Calculations on intermetallic PtNi3 (space group C2/m) (+1% uniaxial strain parallel to [001]) with PET-OMat-S (machine-learned potential) yield a mean atomic volume of 12.2 A^3/atom. With HSE06@PBE, we obtain for potassium sodium selenide (K5NaSe3) (space group P-62m) a calculated band-gap energy of 2.01 eV.